{"formula": "CaCu₃Mn₃RuO₁₂", "sg": "R-3", "xc": "r2SCAN+U", "electron occupation of the 3d subshell per copper atom": 9.2, "normalized first moment of the occupied Cu 3d projected density of states about E_F [eV]": -4.34, "electron occupation of the 3d subshell per manganese atom": 4.8, "normalized first moment of the occupied Mn 3d projected density of states about E_F [eV]": -4.96, "electron occupation of the 4d subshell per ruthenium atom": 5.7, "normalized first moment of the occupied Ru 4d projected density of states about E_F [eV]": -4.99}
{"formula": "Ni₂GaAl", "sg": "Fm-3m", "xc": "r²SCAN", "electron occupation of the 3p subshell per aluminum atom": 2.3, "normalized first moment of the occupied Al 3p projected density of states about E_F [eV]": -4.81}
{"formula": "CsKSnO₃", "sg": "C2/c", "xc": "r²SCAN", "electron occupation of the 5p subshell per cesium atom": 5.9, "band center ε_5p − E_VBM of occupied Cs states [eV]": -7.29, "electron occupation of the 3p subshell per potassium atom": 6.0, "band center ε_3p − E_VBM of occupied K states [eV]": -12.11, "electron occupation of the 5s subshell per tin atom": 0.7, "band center ε_5s − E_VBM of occupied Sn states [eV]": -5.62}
{"formula": "MnGaAlO4", "sg": "Cmcm", "xc": "r2SCAN+U", "electron occupation of the 3p subshell per aluminum atom": 0.7, "band center ε_3p − E_VBM of occupied Al states [eV]": -4.91, "electron occupation of the 2p subshell per oxygen atom": 5.1, "band center ε_2p − E_VBM of occupied O states [eV]": -4.02}
{"formula": "CaLaGaO4", "sg": "Pnma", "xc": "r²SCAN", "electron occupation of the 5d subshell per lanthanum atom": 1.1, "band center ε_5d − E_VBM of occupied La states [eV]": -1.82, "electron occupation of the 4f subshell per lanthanum atom": 0.2, "band center ε_4f − E_VBM of occupied La states [eV]": -0.90, "electron occupation of the 4s subshell per gallium atom": 0.5, "band center ε_4s − E_VBM of occupied Ga states [eV]": -4.55}
{"formula": "K₅OBrCl₂", "sg": "Immm", "xc": "r2SCAN+rVV10", "electron occupation of the 3p subshell per chlorine atom": 5.8, "band center ε_3p − E_VBM of occupied Cl states [eV]": -4.30}
{"formula": "C12H24MnN6O8", "sg": "P-1", "xc": "r2SCAN+rVV10", "electron occupation of the 2p subshell per nitrogen atom": 3.5, "band center ε_2p − E_VBM of occupied N states [eV]": -5.88, "electron occupation of the 1s subshell per hydrogen atom": 0.5, "band center ε_1s − E_VBM of occupied H states [eV]": -7.70, "electron occupation of the 3d subshell per manganese atom": 5.2, "band center ε_3d − E_VBM of occupied Mn states [eV]": -1.97}
{"formula": "Cu3GaGe", "sg": "Pmmn", "xc": "r²SCAN", "electron occupation of the 3d subshell per copper atom": 9.7, "normalized first moment of the occupied Cu 3d projected density of states about E_F [eV]": -3.83, "electron occupation of the 4s subshell per gallium atom": 1.4, "normalized first moment of the occupied Ga 4s projected density of states about E_F [eV]": -7.12, "electron occupation of the 4p subshell per gallium atom": 2.6, "normalized first moment of the occupied Ga 4p projected density of states about E_F [eV]": -4.25}
{"formula": "LaBeGe₂", "sg": "Cmcm", "xc": "r²SCAN", "electron occupation of the 5d subshell per lanthanum atom": 2.1, "normalized first moment of the occupied La 5d projected density of states about E_F [eV]": -3.13, "electron occupation of the 4f subshell per lanthanum atom": 0.2, "normalized first moment of the occupied La 4f projected density of states about E_F [eV]": -1.72, "electron occupation of the 4s subshell per germanium atom": 1.2, "normalized first moment of the occupied Ge 4s projected density of states about E_F [eV]": -8.91}
{"formula": "MnGeOS", "sg": "P4/nmm", "xc": "r²SCAN", "electron occupation of the 3d subshell per manganese atom": 5.2, "normalized first moment of the occupied Mn 3d projected density of states about E_F [eV]": -3.97, "electron occupation of the 4s subshell per germanium atom": 1.9, "normalized first moment of the occupied Ge 4s projected density of states about E_F [eV]": -8.37, "electron occupation of the 4p subshell per germanium atom": 1.6, "normalized first moment of the occupied Ge 4p projected density of states about E_F [eV]": -4.72}
{"formula": "Y₂IrAs", "sg": "Amm2", "xc": "r²SCAN", "electron occupation of the 4d subshell per yttrium atom": 2.0, "normalized first moment of the occupied Y 4d projected density of states about E_F [eV]": -2.30, "electron occupation of the 5d subshell per iridium atom": 8.2, "normalized first moment of the occupied Ir 5d projected density of states about E_F [eV]": -1.99, "electron occupation of the 4s subshell per arsenic atom": 1.5, "normalized first moment of the occupied As 4s projected density of states about E_F [eV]": -11.07}
{"formula": "carbon oxysulfide", "sg": "R3m", "xc": "r2SCAN+rVV10", "electron occupation of the 2p subshell per carbon atom": 1.9, "band center ε_2p − E_VBM of occupied C states [eV]": -4.73, "electron occupation of the 2p subshell per oxygen atom": 4.4, "band center ε_2p − E_VBM of occupied O states [eV]": -4.61, "electron occupation of the 3p subshell per sulfur atom": 4.0, "band center ε_3p − E_VBM of occupied S states [eV]": -1.43}
{"formula": "Pu₄C₂Cl₅", "sg": "Immm", "xc": "r²SCAN", "electron occupation of the 3p subshell per chlorine atom": 5.2, "normalized first moment of the occupied Cl 3p projected density of states about E_F [eV]": -5.82}
{"formula": "La2InBi4", "sg": "P-4m2", "xc": "r2SCAN+rVV10", "electron occupation of the 6s subshell per bismuth atom": 1.7, "normalized first moment of the occupied Bi 6s projected density of states about E_F [eV]": -11.06, "electron occupation of the 6p subshell per bismuth atom": 3.3, "normalized first moment of the occupied Bi 6p projected density of states about E_F [eV]": -2.60}
{"formula": "LaCu₂Al₃", "sg": "Cmcm", "xc": "r²SCAN", "electron occupation of the 5d subshell per lanthanum atom": 2.4, "normalized first moment of the occupied La 5d projected density of states about E_F [eV]": -2.24, "electron occupation of the 4f subshell per lanthanum atom": 0.1, "normalized first moment of the occupied La 4f projected density of states about E_F [eV]": -1.73, "electron occupation of the 3d subshell per copper atom": 9.7, "normalized first moment of the occupied Cu 3d projected density of states about E_F [eV]": -4.07}
{"formula": "CuInF6", "sg": "C2/m", "xc": "r2SCAN+rVV10", "electron occupation of the 2p subshell per fluorine atom": 5.6, "band center ε_2p − E_VBM of occupied F states [eV]": -1.83}